{"compound": "Be₃Mn₄O₁₂Si₃Te", "space_group": "P4̄3n", "method": "r²SCAN+U", "maximum spin moment within an atomic sphere [μB]": 4.12, "splitting between spin-up and spin-down bands averaged over the top 1 eV of filled states [eV]": 0.016, "average spin splitting within 1 eV above the conduction band minimum [eV]": 0.021, "energy of the most stable non-altermagnetic spin configuration with respect to the most stable altermagnetic one [meV per magnetic atom]": 0.1}